First-principles data

Formula; Symmetry; System; Theory; Result
C2Hf2OTi; I4/mmm; (110) surface, film 9.1 angstroms in thickness; DFT (PBEsol); E_vac − EF 3.26 eV
yttrium oxyselenide; I4/mmm; -; DFT (PBE); "cell parameter a 3.838 Å; c 12.14 Å; crystal density 5.362 g/cm3; average nearest-neighbour interatomic distance 2.443 Å; average distance from Se to its 22 nearest neighbors 3.589 Å"
4H-zinc sulphide; -; neutral missing Zn atom (v_Zn) (site 1 of 2), Zn-rich chemical potentials, 32 atoms per supercell, biaxial ε∥ = -1.5% in (0001); MACE-MPA-0 (machine-learned potential); ΔEf 3.44 eV
t-barium tetrafluorostannate; -; 2D form, 2-layer slab; HSE06@PBE; theoretical direct band gap 4.341 eV
hafnium monosilicide; -; (100) thin film, around 10 angstroms thick, outermost hafnium swapped out for titanium; DFT (PBE); E_vac − EF 3.15 eV
Li2HfWO6; R3; -; PET-OMat-S (machine-learned potential); "C44 110.2 GPa; Hill-averaged Poisson ratio 0.211; longitudinal wave speed cL in a polycrystal 5.930 km s⁻¹; polycrystalline transverse sound velocity 3.588 km s⁻¹; Debye temperature ΘD from the average sound velocity 531.3 K"
yttrium indium aluminum nitride Y3InAlN5; Imm2; -; r2SCAN meta-GGA; atomic volume 13.2 Å³/atom
TaMo intermetallic; Cmmm; -; DFT (PBEsol); "cell parameter a 3.199 Å; unit-cell parameter b 4.604 Å; c 4.438 Å"